1. hexagonal Na3Sb [P63/mmc], +1.5% biaxial strain in the (0001) plane: PET-OMAD-S (machine-learned potential) strain energy Es 2.116 meV/atom, average in-plane normal stress (+ tensile, − compressive) 0.758 GPa
2. SnGe4 [R3m], +2.4% biaxial strain in the (010) plane: PBE strain energy Es 8.868 meV/atom, average in-plane normal stress (+ tensile, − compressive) 2.225 GPa
3. TaNbN2 [P-6], -0.5% biaxial strain in the (0001) plane: MACE-MPA-0 (machine-learned potential) strain energy Es 0.973 meV/atom, average in-plane normal stress (+ tensile, − compressive) -2.762 GPa
4. TlAlH4 [I4/mcm], +1.5% biaxial strain in the (001) plane: PBE strain energy Es 0.963 meV/atom, average in-plane normal stress (+ tensile, − compressive) 0.820 GPa
5. Li4PCl [R-3m], -1% biaxial strain in the (0001) plane: PBEsol strain energy Es 1.057 meV/atom, average in-plane normal stress (+ tensile, − compressive) -0.814 GPa
6. Nb3TiO8 [C2/m], -3% biaxial strain in the (001) plane: MACE-MPA-0 (machine-learned potential) strain energy Es 15.45 meV/atom, average in-plane normal stress (+ tensile, − compressive) -6.987 GPa
7. berthierite (FeSb2S4) [Pnma], +2.4% biaxial strain in the (001) plane: PBEsol strain energy Es 8.187 meV/atom, average in-plane normal stress (+ tensile, − compressive) 2.720 GPa
8. Pt8GeSi7 [Pm], +4.5% shear strain between [100] and [001]: MACE-MPA-0 (machine-learned potential) strain energy Es 9.053 meV/atom, shear component of the stress tensor 4.136 GPa
9. TiMn2 Laves phase, +1.2% biaxial strain in the (0001) plane: MACE-MPA-0 (machine-learned potential) strain energy Es 3.100 meV/atom, average in-plane normal stress (+ tensile, − compressive) 3.200 GPa
10. HfTiO4 [P2/c], +0.8% biaxial strain in the (001) plane: PBE strain energy Es 1.441 meV/atom, average in-plane normal stress (+ tensile, − compressive) 2.516 GPa
11. InGaSe2 [P63mc], -1% biaxial strain in the (0001) plane: rev-vdW-DF2 strain energy Es 1.661 meV/atom, average in-plane normal stress (+ tensile, − compressive) -0.918 GPa
12. GeSi2O6 [C222], +2.4% biaxial strain in the (001) plane: CHGNet 0.3.0 (machine-learned potential) strain energy Es 5.215 meV/atom, average in-plane normal stress (+ tensile, − compressive) 2.394 GPa